DFT-LDA gives Mg2Cu6C (space group Fm-3m) a heat of formation of 0.16 eV atom⁻¹.

DFT (r2SCAN) gives the Zr-Pt-In compound ZrPtIn5 (space group P4/mmm) a heat of formation of -0.37 eV atom⁻¹.

DFT (PBEsol) predicts that PbSi7C8 (space group F-43m) has a heat of formation of 0.05 eV atom⁻¹.

r²SCAN+rVV10 gives CuAuAl2S4 (space group I-4) (remark: doubtful: it includes the strain energy of another functional's geometry) a heat of formation of -0.88 eV atom⁻¹.

SevenNet-l3i5 (machine-learned potential) predicts that the Al-Ni-Cu compound AlNiCu4 (space group P4/mmm) has a heat of formation of -0.04 eV atom⁻¹.

rSCAN predicts that wurtzite SiGe (space group P6_3mc) has a heat of formation of 0.04 eV atom⁻¹.

hybrid DFT (HSE06) predicts that the vanadium molybdenum chromium oxide VMo2CrO6 (space group R3) has a heat of formation of -1.68 eV atom⁻¹.

SevenNet-0 (machine-learned potential) predicts that Ba2La2O2S3 (space group C2/m) has a heat of formation of -2.56 eV atom⁻¹.

DFT (r2SCAN) gives SnB2O3F2 (space group P31m) (remark: doubtful: it includes the strain energy of another functional's geometry) a heat of formation of -2.52 eV atom⁻¹.

PET-OMat-S (machine-learned potential) gives Hf5S2Se6Te2 (space group P3m1) (remark: doubtful: it includes the strain energy of another functional's geometry) a heat of formation of -1.27 eV atom⁻¹.

hybrid DFT (HSE06) gives the titanium niobium carbide TiNbC2 (space group R3m) a heat of formation of -0.64 eV atom⁻¹.

DFT (r2SCAN) gives TiFeCoIn (space group F-43m) a heat of formation of -0.06 eV atom⁻¹.

N12 gives NaRhSSe (space group R3m) a heat of formation of -0.62 eV atom⁻¹.

WC predicts that Ru5GeSi4 (space group P4/mmm) (remark: doubtful: it includes the strain energy of another functional's geometry) has a heat of formation of -0.58 eV atom⁻¹.

DFT (r2SCAN) gives BaCdW2O8 (space group I-4m2) a heat of formation of -2.33 eV atom⁻¹.

DFT (r2SCAN) gives the cesium barium chloride CsBaCl3 (space group P4/mbm) a heat of formation of -2.62 eV atom⁻¹.